1. CdGa₂O₄ (P4̄2m): DFT-LDA (remark: doubtful) hole effective mass (harmonic mean over directions) 0.708 m₀